Crystal  Symmetry  Case  Theory  Remark  Result  observed
Ti5Zn4Al  P4/mmm  -  HISS  -  density of states within about 0.2 eV of the Fermi level 0.331 states/eV per atom; spin polarisation near the Fermi level 11.73 %; largest spin moment on one atom 0.919 μB  -
scheelite-type BaMoO4  I4_1/a  germanium substituting for oxygen (Ge_O), 1 in 16  HSEsol  -  computed widest gap near the Fermi level 2.179 eV; computed gap between filled and empty levels 1.700 eV  undoped BaMoO4 (scheelite, I41/a): optical gap 4.5 eV (powder, ball-milled 5 h at 500 rpm, crystallite size 24 nm, UV-Vis absorption)
Th5Pb4  P6_3/mcm  antimony substituting for lead (Sb_Pb) (9-fold site), 1 in 16  PET-OMat-S (machine-learned potential)  -  substitution energy -1.07 eV  -
Ti3NbRu3Co  Amm2  neutral Ru vacancy (next to 2 Co, 2 Nb, 4 Ru and 6 Ti), 32-atom cell, from the pure elements  GGA-PBEsol  -  formation energy 2.16 eV  -
FeAl2Cd4  C2/m  -  LAK  doubtful: it includes the strain energy of another functional's geometry  energy of mixing from FeAl6 and FeCd6 in the Cmcm structure 133.0 meV/atom  -
ordered HfS0.5Se1.5  Pmn2_1  freestanding sheet, 3 layers  mTASK  doubtful  electron affinity 4.46 eV  -
GeS2  Fdd2  V substituting for Ge (site 1 of 2), 1 in 12  LDA  doubtful  computed widest gap near the Fermi level 0.872 eV  undoped GeS2 (amorphous): optical gap 3.07 eV (298 K, Tauc gap)
Ti6GaN  -  (11-20)-oriented slab, about 12 Å thick (on the ordered crystal's own axes), with Hf for the outermost Ti  r²SCAN  -  density of states within about 0.2 eV of the Fermi level 1.035 states/eV per atom  -
Fe2AlSi  Pm-3m  -  r²SCAN  -  density of states within about 0.4 eV of the Fermi level 0.809 states/eV per atom  -
CuGaTi2O6  R3  cobalt substituting for copper (Co_Cu), 1 in 4  AM05  -  net spin moment of the cell 2 μB; largest spin moment on one atom 1.986 μB  -
GaAl3AsP2Bi  Cm  -  PET-OMAD-S (machine-learned potential)  -  transverse speed of sound in a polycrystal 2.679 km/s; elastic Debye temperature 310.8 K  -
Mg2LaZn2Sn2 (11-20) surface  R-3m  4.7 Å film  MACE-MPA-0 (machine-learned potential)  -  surface energy 0.59 J/m²  -